Calculated properties

CoFe3MnPd (P3m1), at 20 GPa / r2SCAN / unit-cell parameter a: 4.007 Å / cell parameter along the c axis: 4.972 Å / mass per unit volume: 9.312 g cm⁻³ / mean distance to the closest neighbouring atom: 2.404 Å / min. Mn–1NN distance: 2.449 Å / longest Mn–neighbour distance in the first coordination sphere: 2.951 Å
K2ZnSnSe4 (I-42m) / PBEsol / computed band-gap energy: 1.68 eV
YCd4 (Pmma) / r2SCAN / E_form: -0.24 eV atom⁻¹
Cl6CsTaTl (P3m1), (0001) plane strained biaxially by +3%, remaining dimensions unchanged / MACE-MPA-0 (machine-learned potential) (remark: doubtful: it relaxed to a cell whose proportions differ from the given one's by over 8%) / E_strained − E_unstrained: 5.795 meV/atom / direction-averaged in-plane stress σip (positive for tension): 0.748 GPa
B2InN3 (P6_3/m) / r²SCAN+rVV10 / V/N: 11.0 Å3/atom
LaAuCdAs2 (P3m1) / vdW-DF2 / density of states within about 0.2 eV of the Fermi energy: 0.054 states/eV per atom / arithmetic mean of the Voigt and Reuss shear moduli: 17.84 GPa / Young's modulus E in the Hill approximation: 46.76 GPa / elastic constant C11: 87.10 GPa / elastic constant C12: 41.86 GPa / elastic constant C13: 19.08 GPa
Ag2Pd5S (I4mm) / MS-B86bl / V/N: 15.8 Å3/atom
KAgMnCl6 (P312) / r2SCAN (remark: doubtful) / electron band mass: 4.30 m0
Ni3Ti5 (P4/mmm), -1.2% equibiaxial strain in (001) / PBEsol / V/N: 13.8 Å3/atom
Co3Pd5 (P4/mmm) / LDA / density of states within about 0.2 eV of the Fermi energy: 1.081 states/eV per atom / degree of spin polarisation around EF: -69.16 % / maximum site-projected spin moment: 1.958 μB
CdCrSi4O10 (P4/ncc) / PBEsol / V/N: 12.7 Å3/atom
Ga4In2S5Se (Cm), sheared by +1.8% between the [010] and [100] axes / rev-vdW-DF2 / electron band mass: 0.15 m0
BeCaHSb (P3m1) / PBEsol (remark: without LO-TO splitting) / top zone-centre optical mode: 1492 cm⁻¹
C18H10Cl2O2S2 (P-1), uniaxially strained by -3.6% along [100], zero transverse strain / HISS (remark: doubtful) / electron band mass: 5.37 m0
Ge2HfNi2 (I4/mmm) / MS2 (remark: doubtful: it includes the strain energy of another functional's geometry) / E_form: -0.51 eV atom⁻¹
BrCsGeI2 (Pmmm) / PBEsol+D3(BJ) / electron band mass: 0.18 m0